1. hexagonal BaBeB₄O₈ (P6₃mc): r2SCAN meta-GGA net moment 0.00 μB/atom
2. tetragonal KSbN₂ (I4̄2d): r2SCAN+rVV10 net moment 0.00 μB/atom
3. Sc2O3 (R-3c): r2SCAN+rVV10 net moment 0.00 μB/atom
4. Cu2Be7O9 (P-4b2): r2SCAN+U net moment 0.00 μB/atom